BeS$_{3}$Zn$_{2}$ (Imm2) was studied in r²SCAN+D3(BJ)-ATM, where its enthalpy of formation equals -1.10 eV/atom.
Within PBEsol+DMFT, FePt$_{2}$Ta (P4/mmm) is found to have a largest persistent d-electron local moment in the paramagnet of 0.821 μB and a largest equal-time local magnetic moment of any d shell of 1.932 μB.
A neutral vacant I site in ClCuIO$_{2}$Sr$_{2}$ (I4mm) (35-atom cell, from the pure elements) was studied in r²SCAN, where its energy of formation equals 1.59 eV.
CuAuO2 (I4122) was studied in r²SCAN+SOC, where its mean density of states in a window of roughly ±0.4 eV centred on E$_{F}$ equals 0.467 states/eV per atom.